First-principles data

Formula & Space group & Case & Functional & Remark & Result & measured \\
\hline
TiSn$_{3}$S$_{8}$ & P$\bar{3}$m1, #164 & nitrogen replacing sulfur (N$_\text{S}$) (site 3 of 4), 1/24 substitution & mBEEF & - & net spin moment of the cell 1 μB; largest spin moment on one atom 0.605 μB & - \\
V$_{5}$W$_{4}$ & P$\bar{3}$m1, #164 & niobium replacing tungsten (Nb$_\text{W}$) (next to 8 V), 1/16 substitution & r2SCAN & - & lattice constant a 4.327 Å; lattice constant c 7.988 Å; mean distance from the doped site to its 8 nearest neighbours 2.682 Å; change in volume per atom 0.429 % & - \\
YAg2GaAl & P4/nmm & - & EV93 & - & calculated band gap 0.0 eV & - \\
Cr$_{5}$Co(100) surface & Cmmm, #65 & 4.0 Å thick layer & r2SCAN & doubtful: the cells may be in different spin or electronic states, so their differences needn't come from the stated change & density of states within about 0.2 eV of the Fermi level 1.182 states/eV per atom; spin polarisation near the Fermi level -6.49 %; largest spin moment on one atom 1.777 μB & - \\
CaLa2Ag6 & P6/mmm & neutral Ag interstitial, 27-atom cell & r2SCAN+SOC & - & density of states within about 0.4 eV of the Fermi level 0.628 states/eV per atom & - \\
WPt6In & P4/mmm & Sn substituting for In, 1 in 4 & HSE06 & - & density of states within about 0.4 eV of the Fermi level 0.509 states/eV per atom & - \\
SrAl$_{2}$S$_{4}$ & I422, #97 & - & PET-OMat-S (machine-learned potential) & - & volume 24 Å³/atom & - \\
Ti$_{3}$Cu$_{4}$Si$_{2}$ & P$\bar{6}$2m, #189 & - & r2SCAN & - & lattice constant a 6.061 Å; lattice constant c 3.819 Å & - \\
La3ZrSb5 & P63/mcm & - & vdW-DF2 & - & density of states within about 0.4 eV of the Fermi level 0.350 states/eV per atom & - \\
SrSeO$_{3}$ & P2$_{1}$/m, #11 & - & HSE06 & - & calculated smallest direct gap 5.202 eV & - \\
SrIr$_{2}$Zn & R$\bar{3}$m, #166 & neutral zinc vacancy defect (Vac$_\text{Zn}$), 32-atom cell, chemical potentials of the pure elements & PBEsol & - & defect formation energy 2.2 eV & - \\
Cs$_{4}$KCuBi$_{2}$ & R$\bar{3}$m, #166 & - & PBEsol & - & energy of mixing from Cs5CuBi2 and K5CuBi2 in the R-3m structure 28.16 meV/atom & - \\
Na2LiTlCl6 & R3 & neutral Na-on-Tl antisite, 40-atom cell, from the pure elements & optB88-vdW & doubtful: it includes the strain energy of another functional's geometry & defect formation energy 1.1 eV & - \\
Zn$_{2}$Sn$_{2}$GeO$_{8}$(100) surface & C2/m, #12 & 5.2 Å thick layer & MACE-MPA-0 (machine-learned potential) & - & surface energy 0.3 J/m2 & - \\
GeSiC$_{3}$ & Cm, #8 & boron replacing carbon (B$_\text{C}$) (site 6 of 6), 1/18 substitution & SCAN+rVV10 & - & density of states within about 0.4 eV of the Fermi level 0.073 states/eV per atom & - \\
Zr$_{3}$CoSi$_{2}$(100) surface & Pnma, #62 & 10.5 Å thick layer & PBEsol & - & surface energy 1.9 J/m2 & - \\
K$_{2}$Ag$_{2}$GeSe$_{4}$(010) surface & Fddd, #70 & 10.2 Å thick layer & MS0 & - & calculated band gap 1.8 eV & bulk K2Ag2GeSe4 (orthorhombic): band gap = 2.0 eV \\
Ti$_{3}$Ni$_{3}$Ge$_{2}$Si(10$\bar{1}$0) surface & P$\bar{6}$2m, #189 & 5.3 Å thick layer & HSE12s & doubtful: it includes the strain energy of another functional's geometry & surface energy 2.5 J/m2 & - \\
Ag2SiS3 & Cmc21 & - & PET-OMat-S (machine-learned potential) & - & lowest optical phonon at the zone centre (negative if imaginary) 31.68 cm⁻¹ & - \\
Rb$_{2}$PbO$_{3}$ & Pnma, #62 & tin replacing lead (Sn$_\text{Pb}$), 1/4 substitution & r2SCAN & - & lattice constant a 5.988 Å; lattice constant b 10.85 Å; lattice constant c 7.414 Å; mean distance from the doped site to its 5 nearest neighbours 2.055 Å; change in volume per atom -1.455 % & - \\
Rh$_{5}$Sn$_{7}$ & I4mm, #107 & neutral rhodium vacancy defect (Vac$_\text{Rh}$) (10-fold site), 36-site supercell, μ_Sn at the Sn-rich limit & r2SCAN+rVV10 & - & defect formation energy 0.6 eV & - \\
MgGa$_{5}$ & R32, #155 & calcium replacing magnesium (Ca$_\text{Mg}$), with 12.5% calcium & PBEsol & - & lattice constant a 5.146 Å; lattice constant c 14.28 Å; mean distance from the doped site to its 12 nearest neighbours 3.096 Å; change in volume per atom 0.999 % & - \\
CdZn$_{2}$S$_{3}$ & R3m, #160 & - & LDA & - & calculated widest gap near the Fermi level 1.257 eV; calculated gap between filled and empty levels 1.257 eV & - \\
Ga$_{3}$Al$_{3}$P$_{4}$Sb$_{2}$ & Cm, #8 & indium replacing aluminum (In$_\text{Al}$) (site 1 of 3), 1/9 substitution & SOGGA11-X & - & calculated widest gap near the Fermi level 3.010 eV; calculated gap between filled and empty levels 3.010 eV & - \\
PdNi$_{5}$(11$\bar{2}$0) surface & P$\bar{6}$m2, #187 & 5.1 Å thick layer & vdW-DF-C09 & - & density of states within about 0.2 eV of the Fermi level 1.932 states/eV per atom; spin polarisation near the Fermi level -82.03 %; largest spin moment on one atom 0.809 μB & - \\
Ca$_{2}$Cu$_{3}$Zn(10$\bar{1}$0) surface & P6$_{3}$/mmc, #194 & 4.6 Å thick layer & r2SCAN & - & surface energy 0.7 J/m2 & - \\
La$_{3}$SnSb$_{2}$ & Immm, #71 & - & r2SCAN+SOC & - & calculated band gap 0.0 eV & - \\
BaAu2P4 & Fddd & (100) surface, 8.2 Å film & r2SCAN & doubtful & work function 4.4 eV & - \\
NaDySe$_{2}$ & R$\bar{3}$m, #166 & - & HISS & - & largest spin moment on one atom 4.855 μB & - \\
wurtzite InN & P6$_{3}$mc, #186 & manganese replacing indium (Mn$_\text{In}$), with 6.25% manganese & PBEsol & - & net spin moment of the cell 3.926 μB; largest spin moment on one atom 2.963 μB & - \\
SrCoZnP & P4/nmm, #129 & - & HSE06 & - & calculated band gap 0.0 eV & - \\
ordered Sc$_{0.4}$In$_{0.2}$Al$_{0.4}$N & Imm2, #44 & - & PBEsol & - & volume 10 Å³/atom & - \\